Simulation summary

According to r2SCAN-D4//ωB97X-D3(BJ), the gas-phase dissociative electron attachment e⁻ + ZnMe(dmp) → ZnMe⁻ + dmp (dmp: 3-dimethylaminopropyl) (remark: not checked against measurements) has a thermochemical onset at 0 K of 2.39 eV.

At the r2SCAN-D4//ωB97X-D3(BJ) level, the gas-phase ion-pair formation e⁻ + Te(OH)(OEt) → Te(OH)⁻ + OEt⁺ (rearranged) + e⁻ (remark: not checked against measurements) shows a thermochemical onset at 0 K of 6.89 eV.

According to PBE0-D3(BJ)//ωB97X-D3(BJ), the gas-phase dissociative ionization e⁻ + IrO2I2 → IrO2I⁺ + I + 2 e⁻ (remark: not checked against measurements) has a thermochemical onset at 0 K of 10.37 eV.

At the r2SCAN-D4//ωB97X-D3(BJ) level, the gas-phase dissociative ionization e⁻ + Si(CH2SiMe3)F3 → SiF3 + CH2SiMe3⁺ (rearranged) + 2 e⁻ (remark: not checked against measurements) shows a thermochemical onset at 0 K of 10.67 eV.